Compound, Space group, Method, G-modulus [GPa], Young's modulus E [GPa], Poisson's ratio, Crystallographic density Dx [g/cm^3], Inverse volume compressibility [GPa], A^U
Co2Ti3Nb(PO4)6, R3, r2SCAN+U, 56.4, 148, 0.31, 3.43, 128, 0.15